Simulation summary

[r²SCAN0] zircon-type yttrium vanadate: NAC-corrected ω_max at Γ = 1014 cm-1
[r²SCAN] indium monophosphide: NAC-corrected ω_max at Γ = 338 cm-1, νLO(Γ) = 338 cm-1 [expt.: zone-centre LO phonon = 344 cm⁻¹ (298 K)]
[r²SCAN] KF (space group Fm-3m): NAC-corrected ω_max at Γ = 321 cm-1, νLO(Γ) = 321 cm-1 [expt.: zone-centre LO phonon = 334 cm⁻¹ (rock salt)]
[PBE+U] delafossite copper(I) ferrite: NAC-corrected ω_max at Γ = 639 cm-1
[r²SCAN+rVV10] 2H-tungsten(IV) selenide: NAC-corrected ω_max at Γ = 311 cm-1
[r²SCAN+rVV10, harmonic] brucite (MDH): NAC-corrected ω_max at Γ = 3844 cm-1
[HSEsol] dicesium tin hexaiodide double perovskite: NAC-corrected ω_max at Γ = 184 cm-1
[PBE] potassium triniobate (space group Cmcm): NAC-corrected ω_max at Γ = 964 cm-1